In₃Pd₁₂Ge [No. 123] by r2SCAN => 400–700 nm absorption cross section per volume of a sphere in water in the small-particle limit 14 μm²/μm³, 700–1350 nm absorption cross section per volume of a sphere in water in the small-particle limit 3.8 μm²/μm³
CoNiAs₂S₂ [No. 4] by r2SCAN => d_NN(As–S) 2.28 Å, d_NN(Co–S) 2.29 Å, d_NN(Ni–S) 2.34 Å
AuPt₃LaB [No. 191] by r2SCAN => Fermi-level DOS including spin-orbit effects 0.38 per eV per atom
KAuCl4 [P21/c] by r²SCAN+rVV10 => first-order pressure coefficient of the electronic gap -86.6 meV/GPa, calculated bandgap volume deformation potential α_V 1.38 eV, calculated direct-gap volume deformation potential a_V 1.38 eV, modulus of hydrostatic compression 16.0 GPa
Co₂Rb₅O₄ [No. 2] by r2SCAN => highest spin moment in any atom-centred sphere 2.14 Bohr magnetons
FeCaBaSe₃ [No. 63] by r2SCAN => mean local plus induced spin moment per Fe atom 3.95 Bohr magnetons
InAu₃Cu₄ [No. 51] by r2SCAN => N(E_F) 0.28 per eV per atom
Rh₃NiLa₂Si₄ [No. 115] by r2SCAN => Rh 4d electron count per atom (filled states) 8.4, occupied Rh 4d band center relative to the Fermi level -3.03 eV, Si 3p electron count per atom (filled states) 2.8, occupied Si 3p band center relative to the Fermi level -3.43 eV
V₂CTe₂ [No. 164] by HSE06 => calculated band gap 0.0 eV
Cu₃Ra₂O₄Br₂ [No. 139] by r2SCAN => magnetization M 0.1 μB/atom
AuK₃O₂ [No. 136] by r²SCAN+SOC => SOC-induced valence-band spin splitting 0.00 meV, linear spin-splitting coefficient for holes 0.00 eV Å, spin-splitting energy ΔE (CB) 0.00 meV, conduction-band spin-splitting coefficient α 0.00 eV Å
Ga₈O₁₈B₄ [No. 8] by r²SCAN+SOC => SOC-induced valence-band spin splitting 0.00 meV, spin-splitting energy ΔE (CB) 0.00 meV